According to PBE0, Cs2ThBr5I (I4mm) has a volume of 44.0 Å³ per atom.